Calculated properties

Task: estimate the LAK on r²SCAN geometries result for an In atom (bonded to 5 O; 2.94 Å from the defect) at an O vacancy holding two H (charge +2; as one H on metal and a hydroxyl; the missing O was bonded to 2 In and 1 Ga; nearest metals Ga at 1.8 Å, In at 2.3 Å, In at 2.4 Å, Zn at 3.4 Å and Zn at 3.7 Å) in amorphous In-Ga-Zn oxide (In:Ga:Zn = 5:1:6) (remark: such values missed their lab check, which had only other elements; a learned potential made the glass).
Answer: ¹¹⁵In C_Q 172 MHz

Task: estimate the HISS result for C_Ge–C_Ge in Ge (N↑ − N↓ equivalent to 0 μB at q = -2 and 1 μB at q = -3, higher-lying local minimum at q = -2) (remark: a lower electronic state was found; the pair isn't bound at some charges; such values missed their lab check).
Answer: vertical photoluminescence energy for electron capture at charge -2 0.09 eV, vertical optical ionization energy, electron to the conduction band, initial charge state -3 0.45 eV, vertical emission energy for radiative capture of a hole by the defect in charge state -3 0.61 eV and vertical optical transition energy for hole ionization at q = -2 0.97 eV

Q: What does DD-PBE0 on HSE06 geometries give for Tc on Zn's site in wurtzite ZnO (P63mc) (charge +1, spin 2, about Cs symmetry, nucleus: Zn with 4 O at 1.93 to 2.03 Å, 2.99 Å from the atom with the most spin, mean of 2 alike) (remark: the isotropic part lacks core polarization)?
A: The isotropic part of the zinc-67 hyperfine coupling is 3.79 MHz and the axial component (A∥ − A_iso)/2 of the ⁶⁷Zn hyperfine tensor is 0.14 MHz.

Task: estimate the RPBE on rescaled r²SCAN geometries result for the point defect P_i in tetragonal AlTiN2 (I41/amd) (kick-out configuration with P on the N site, in equilibrium with 1 bar PH3 and 1 bar H2, provided no compound precipitates) (remark: not checked against measurements; the small cell strains the interstitial, raising its energy).
Answer: log₁₀ ceq (dissolved P atoms per host atom, T = 100 °C) -94.6, log₁₀ ceq (dissolved P atoms per host atom, T = 400 °C) -52.2 and log₁₀ ceq (dissolved P atoms per host atom, T = 800 °C) -32.5

Task: estimate the rev-vdW-DF2 result for HCOOH* → HCOO* + H* on ethylbenzene-precovered Ru(10-15) (1.8 molecules/nm²) (1.69 nm² cell, PhEt: ethylbenzene) (remark: this method missed its lab check on clean surfaces' barriers).
Answer: Ea of the reverse step, with the products adsorbed apart as the reference 2.10 eV

Q: What does DD-PBE0 on HSE06 geometries give for the point defect Ti_Ge in hexagonal GeO2 (charge +1, spin 1/2, about C1 symmetry, nucleus: Ge with 4 O at 1.71 to 1.85 Å, 1.85 Å from the atom with the most spin) (remark: a lower, rearranged state exists)?
A: The nuclear quadrupole coupling constant CQ of ⁷³Ge is -65.0 MHz and the spin density integrated over the atom's Voronoi cell is -0.009 electrons.

Q: What does rev-vdW-DF2 give for the band of the Ge-H stretch of GeH bonded to Ge and two Si (one mode per cell) at the reacting site before the step O-H* + Hf(NMe2)4 → O-Hf(NMe2)3* + HNMe2 on Si0.5Ge0.5(100), dimers OH-terminated on Si and H-terminated on Ge, alternating sides along the row (cell area 1.2 nm²) (remark: one random arrangement of the alloy)?
A: The d_avg of the bonds involved in the stretching mode is 1.559 Å.

Task: estimate the RPBE on rescaled r²SCAN geometries result for an excess carbon atom in a-WN (one supercell, at the highest saddle point of the lowest-barrier percolating path, neighbors N 1.81, W 2.02, W 2.06, W 2.08, W 2.14, W 2.28 Å, no zero-point energy) (remark: not checked against measurements; a most stable site has a host atom moved to another place, and a lower one may have been missed; an unconverged hop may be higher; for H in metallic glasses such barriers are mostly above the measured ones; a learned potential made the glass).
Answer: diffusion activation energy ED 3.20 eV